compound  case  method  remark  log10 of the rate constant of the reaction from the adsorbed state in s⁻¹ (250 °C)
amorphous SiO2 surface bearing 4.1 OH groups per nm²  reaction O-H* + HfCp(NMe2)3 → O-Hf(C5H5)(NMe2)2* + HNMe2 (HfCp(NMe2)3 = (cyclopentadienyl)tris(dimethylamido)hafnium) at a full inhibitor layer of butyltrihydroxysilane (bound by Si(nBu)(OH)3 + H* → SiC4H11O2* + H2O; 2.8 per nm²), supercell area 1.45 nm², p_gas = 10 Pa  transition-state theory on ωB97M-V//r²SCAN+rVV10  not checked against measurements; an unconfirmed saddle; one patch of a glass that a learned potential made; the slab has a lower form; with estimated vibrations  -0.5